Simulation summary

In₇GaSe₆S₂ (Pm) by r2SCAN+D3(BJ) => lattice parameter a 6.840 angstrom, cell parameter along the b axis 3.947 angstrom, length of lattice vector c 16.75 angstrom
CaNiSi2, (11-20) film, about 8 Å thick (on the ordered crystal's own axes) by HSE => density of electronic states g(E) within roughly 0.2 eV on either side of the Fermi level 0.286 states/eV per atom